SiCl<sub>3</sub>CH<sub>3</sub>* → SiCl<sub>2</sub>CH<sub>3</sub>* + Cl* on the Si-terminated (10-11) surface of hexagonal MoSi<sub>2</sub> / rev-vdW-DF2 / breaking Si-Cl bond distance at the TS 2.28 angstrom / TS imaginary mode frequency with a frozen slab (absolute value) 121 1/cm / net atomic Bader charges summed over the adsorbate in the transition state -0.28 e / ZPE correction to the forward barrier -0.01 eV